Task: estimate the r2SCAN+U result for NiTiF6 (Fm-3m).
Answer: largest local spin moment inside an integration sphere 1.77 μ_B

Q: What does r2SCAN+rVV10 give for LiPb2NpTe4 (P2/m)?
A: The 300 K effective density of valence-band states NV is 1.4e+19 cm⁻³, the energy separation to the next valence band of the same spin is 0.00 eV and the separation of the valence-band edges of the two spin channels is 0.23 eV.

Task: estimate the r2SCAN meta-GGA result for Ca3Ni4Al2 (C2/m).
Answer: nearest-neighbour Ni–Al distance 2.36 angstrom and nearest-neighbour Ca–Ni distance 2.88 angstrom

Q: What does r2SCAN meta-GGA give for lithium indium pyrophosphate (LiInP2O7) (P21)?
A: The bulk modulus (K) is 52.8 GPa.

Q: What does r2SCAN meta-GGA give for ScPd6Zn5 (Cmmm)?
A: The optical dielectric constant (real part, 633 nm) is -3.7 and the absorptive part ε2 of the complex permittivity for 633 nm light is 16.

Q: What does r2SCAN+rVV10 give for dipotassium tetrachloroplatinate (K2PtCl4) (P4/mmm)?
A: The ratio of bulk modulus to shear modulus is 1.70, the longitudinal sound velocity vL is 2.98 km s⁻¹, the transverse wave speed cT is 1.71 km s⁻¹, the average speed of sound is 1.90 km s⁻¹, the Debye temperature is 186 K and the lower limit of lattice thermal conductivity is 0.39 W/(m K).

Q: What does r2SCAN meta-GGA give for Hf2ZrIn (P4/mmm)?
A: The bare plasma frequency ωpl is 3.74 eV, the square root of the mean-square Fermi velocity is 3.95 ×10⁵ m/s, the interconnect figure of merit ρλ is 14.2 ×10⁻¹⁶ Ω m², the minimum plasma frequency is 3.67 eV, the maximum plasma frequency is 3.88 eV and the ρλ product along the best axis is 13.4 ×10⁻¹⁶ Ω m².

Q: What does r2SCAN+rVV10 give for TaWTeSe3 (Pm)?
A: The band gap pressure coefficient is -25.1 meV/GPa, the theoretical band gap volume deformation potential is 0.89 eV, the theoretical slope of the minimum direct gap vs. ln(V/V0) is 0.82 eV, the slope of ln(magnetic moment) vs. ln(volume) is 2.09 and the bulk modulus (K) is 35.5 GPa.